First-principles data

## KNCO [R3m]
HSE06 results
V/N: 20.4 Å³/atom

## Si3Ge2Sn [I-4m2]
OFR2 results
V/N: 22.8 Å³/atom

## C6H16O4P2 [P-1], P = 4 GPa
r2SCAN+D3(BJ) results
computed lowest direct bandgap: 4.473 eV

## BaPb4Te5 [Immm]
PBEsol results
computed energy band gap: 1.10 eV

## CO2 [P42/mnm]
r2SCAN+rVV10 results
electron band mass: 0.71 mₑ

## RhSn4 [P3121], P = 1 GPa
PBEsol results
density of states within about 0.4 eV of the Fermi energy: 0.331 states/eV per atom

## PbHfO3 [I4/mcm]
HSE06+BSE results
refractive index at 589 nm including excitonic effects: 2.590

## YLu2TaO7 [Cmcm], +1.5% isotropic strain within the (001) plane
PBEsol results
electron band mass: 1.06 mₑ